Simulation summary

scalar-relativistic r2SCAN predicts that a pair of neutral Ge and I atoms in vacuum (lowest electronic state found, unrestricted calculation) has a net number of unpaired spins (0.7 Å apart) of 3, a net number of unpaired spins (0.8 Å apart) of 1, a net number of unpaired spins (0.9 Å apart) of 1, a net number of unpaired spins (1 Å apart) of 1, a net number of unpaired spins (1.1 Å apart) of 1 and a net number of unpaired spins (1.2 Å apart) of 1.
r2SCAN+rVV10 predicts that a TiO$_{2}$/GeO$_{2}$ superlattice (rutile phase, (100) stacking) (1 and 1 cation planes in turn, stress-free, space group Cmmm) (remark: not checked against measurements) has a share of O in the valence band edge of 0.99, a share of Ti in the conduction band edge of 0.72, a share of Ge in the conduction band edge of 0.17 and a share of O in the conduction band edge of 0.11.
r2SCAN on r2SCAN+rVV10 geometries gives a surface O atom (bonded to H and Si, and to Ta of the adsorbate; level with the adsorbate-free surface's top heavy atom) beside the adsorbed product of the step O-TaCl4* + H2O → O-TaCl3(OH)* + HCl (earlier: TaCl5 binds at O-H and loses Cl as HCl) on α-cristobalite SiO$_{2}$(101) slab with single (Q3) silanols at a coverage of 4.9 nm⁻² (adsorption density 0.61 nm⁻²) (remark: the product may have lower forms) a Bader charge of O (ground state) of -1.45 e and a Bader charge of O (with the core hole, counting its charge) of -0.88 e.
r2SCAN on r2SCAN+rVV10 geometries predicts that a surface Si atom (bonded to 3 Si, and to O of the adsorbate; 0.5 Å below the adsorbate-free surface's top heavy atom) beside intact adsorbed W(CO)6 on bare Si(100), with buckled dimers (p(2×2)) (coverage 0.85 per nm²) (remark: at best metastable, as a reacted form is lower) has a Bader charge of Si (ground state) of 0.41 e and a Bader charge of Si (with the core hole, counting its charge) of -0.51 e.
r2SCAN+rVV10 with HSE06 band edges gives Mg on W's site in 2H-WS2 in P63/mmc (in the growth that favours it most, with chemical potentials relative to the elements of -3.38 eV for Mg and -2.71 eV for W) (remark: not checked against measurements) a formation energy with Fermi level at valence band top (charge 0) of 3.78 eV, a formation energy with Fermi level at valence band top (charge -1) of 4.14 eV, a formation energy with Fermi level at valence band top (charge -2) of 5.09 eV and a formation energy with Fermi level in mid gap of 3.35 eV.
PBE0-D3(BJ)//ωB97X-D3(BJ) predicts that the gas-phase dissociative electron attachment e⁻ + SiCl3(NMe2) → SiCl3⁻ + NMe2 (remark: not checked against measurements) has a thermochemical threshold energy at 0 K of 1.15 eV.
RPBE//rev-vdW-DF2 predicts that the reaction Ta((CH3)3CN)(N(CH3)2)3* → Ta(N(CH3)2)3* + (CH3)3CN* on Si-terminated TaSi2(10-12) (remark: this method puts whole depositions too far uphill) has a reaction energy (each species adsorbed separately) of -1.01 eV.
DFT-r2SCAN gives the (C$_{Si}$ + C$_{Si}$) complex in β-silicon nitride in P6$_{3}$/m, #176 (charge +1, Cs symmetry, local vibrational mode: the 2nd highest of 5) an isotope shift of the harmonic wavenumber (¹³C in place of ¹²C at both of the defect's C) of -27.4 cm-1.
r2SCAN+rVV10 predicts that a parallel bilayer of BN with its upper layer shifted 1/6 of the cell's long diagonal from Ab Ab stacking (at +4% biaxial strain, sites lettered from the bottom, anions in capitals, Ab Bc is at 1/3) (remark: not checked against measurements) has an energy relative to Ab Bc stacking of 18.25 meV per unit cell, an interlayer spacing between the facing atomic planes of 3.463 Å and an electrostatic potential step (vacuum above minus below) of 31.9 mV.
DD-PBE0 + transition-state theory with r2SCAN prefactors gives hydrogen interstitial defect in a-Ga-Zn-O, Ga/Zn = 1/2 (S1 (156-atom structural model)) (remark: a learned potential made the glass; the activation energy is too high, to judge by measurements) an activation energy of the defect's diffusivity (charge +1, 100 to 400 °C) of 1.19 eV and a log10 of the diffusivity's Arrhenius prefactor in cm²/s (charge +1, 100 to 400 °C) of -2.1.
RPBE//rev-vdW-DF2 predicts that Al(C$_{2}$H$_{5}$)$_{2}$Cl on Al-terminated Al$_{3}$Ta(110) (remark: the same calculation in rev-vdW-DF2 missed its lab check; some starts fell apart, so it may be short-lived) has an adsorption energy (negative if bound) of -0.52 eV and a formation energy (against Al(s), CH4(g), HCl(g) and H2(g)) of 1.62 eV.
rev-vdW-DF2 predicts that decomposition of adsorbed CCHCHCC to adsorbed CHCHCC and adsorbed atomic carbon on the Mo(111) surface (remark: not checked against measurements) has a reaction energy (each species adsorbed separately) of 0.14 eV.
DFT-r2SCAN gives S at the coincidence heterointerface of Rh(111) on Si-terminated 3C-SiC(111) (substitutional on Rh (1.5 Å from the interface plane, one solute per 0.75 nm²), 4:3 commensurate cells, misorientation 30°, SiC strains 0.7% and 0.7%) (remark: not checked against measurements; an idealized interface, with no sites tried inside the SiC) a segregation energy from a substitutional site in bulk Rh (negative if bound) of -0.67 eV.
r2SCAN+rVV10//rev-vdW-DF2 predicts that the dissociation of MoI$_{2}$* into MoI* and I* on Si-terminated hexagonal MoSi$_{2}$(10$\bar{1}$1) (remark: the same calculation in rev-vdW-DF2 missed its lab check; the surface itself rearranges) has an activation barrier from the adsorbed reactant of 0.27 eV.
r2SCAN+rVV10 gives a free-standing (001) film of 6 cation layers cut from tetragonal (P42/nmc) HfO2 (indexed on a 3.6 × 3.6 × 5.2 Å cell, with 2 H2O taken up on each face per 25 Å² cell) (remark: not checked against measurements; the film left that phase as it relaxed, and what it became depends on the search; sensitive to the arrangement of H) a mean bond length of O bound to 2 cations (at the face with the higher vacuum level) of 2.01 Å, a mean Bader charge of O bound to 2 cations (at the face with the higher vacuum level) of -1.28 e, a mean bond length of O bound to 3 cations (at the face with the higher vacuum level) of 2.07 Å, a mean Bader charge of O bound to 3 cations (at the face with the higher vacuum level) of -1.30 e, a mean bond length of OH bound to 2 cations (at the face with the higher vacuum level) of 2.19 Å and a mean Bader charge of OH bound to 2 cations (at the face with the higher vacuum level) of -0.69 e.
r2SCAN with HSE06 band edges predicts that a P$_{N}$ center in sinoite (disilicon dinitride oxide) (dopant-favourable growth limit, (Δμ_P, Δμ_N) = (-0.11, -2.11) eV with respect to the elements) (remark: not converged with the cell's size; not checked against measurements) has a formation energy with Fermi level at valence band top (charge +1) of 1.27 eV, a formation energy with Fermi level at valence band top (charge 0) of 2.20 eV, a formation energy with Fermi level at valence band top (charge -1) of 8.37 eV, a formation energy with Fermi level at valence band top (charge -2) of 13.79 eV and a formation energy with Fermi level in mid gap of 2.20 eV.